Within PET-OMat-S (machine-learned potential), a sheet of FeNiS2 (remark: doubtful: the cell and its end members may not have kept one structure) is found to have a mixing energy relative to isostructural FeS and NiS sheets of -9.277 meV per atom.